AlN, doped with 10^16.7 cm⁻³ Mg, grown at 1050 °C with anion share 0.9 and 10^−2 bar of hydrogen, annealed at 800 °C | VASP (PBEsol) (remark: hydrogen from H2 or its compound with the anion, whichever gives it the lower chemical potential) | acceptor depth: 0.253 eV
LiSiON in P42/m | DFT (r2SCAN) | net spin moment: 0.00 μ_B/atom